Simulation summary

Calculations on a neutral O vacancy in GdCrO3 (Pnma) with r2SCAN yield an E_f(VX) for the most electronegative element X of 5.62 eV and a vacancy-induced change in total magnetic moment of 0.00 μ_B. Calculations on Va_O^× in spinel Ni2GeO4 with r²SCAN+U yield an E_f(VX) for the most electronegative element X of 4.36 eV and a vacancy-induced change in total magnetic moment of 0.00 μ_B. With r2SCAN, we obtain for Va_N^× in ScTi2N (Cmmm) an E_f(VX) for the most electronegative element X of 4.60 eV and a vacancy-induced change in total magnetic moment of 0.00 μ_B. With r²SCAN+rVV10, we obtain for a neutral N vacancy in orthorhombic MgGeN2 (Pna21) an E_f(VX) for the most electronegative element X of 3.62 eV and a vacancy-induced change in total magnetic moment of 1 μ_B. With r²SCAN+rVV10, we obtain for Va_Sb^× in OsSb2 (Pnnm) an E_f(VX) for the most electronegative element X of 4.27 eV and a vacancy-induced change in total magnetic moment of 0.98 μ_B. With r2SCAN, we obtain for Va_O^× in Ba2ZnO3 (C2/c) an E_f(VX) for the most electronegative element X of 4.43 eV and a vacancy-induced change in total magnetic moment of 0.00 μ_B. Calculations on a neutral Sb vacancy in RhSb2 (P21/c) with r²SCAN+rVV10 yield an E_f(VX) for the most electronegative element X of 3.21 eV and a vacancy-induced change in total magnetic moment of 0.00 μ_B. Calculations on Va_C^× in ZrAl4C4 (P-3m1) with r2SCAN yield an E_f(VX) for the most electronegative element X of 0.44 eV and a vacancy-induced change in total magnetic moment of 0.00 μ_B.